First-principles data

Mo1 O8 Ta1 V2 (Cm); SevenNet-0 (machine-learned potential); volume: 13.4 Å³/atom
δ-TaNi3(1 0 0) surface, 8.5 Å film; SevenNet-l3i5 (machine-learned potential); surface energy: 1.60 J/m2